- BaHgZn2 (R3m, #160): PBEsol cell volume per atom 25.6 Å3/atom
- C14H18Ag2Cl4N2 (C2/m, #12): rVV10 (remark: without LO-TO splitting) highest-frequency Γ mode without LO–TO splitting 3116 1/cm